formula	system	theory	remark	core-level F 1s binding-energy shift (relative to F bonded to C in gaseous CH2F2) [eV]
amorphous HfO2 with 6.7 OH per nm²	F atom (bonded to C, and to Hf of the surface) of intact adsorbed CH2F2, coverage 0.84 per nm²	PBEsol ΔSCF on r²SCAN+rVV10 geometries	not checked against measurements; one small patch, and a learned potential made the glass	-1.17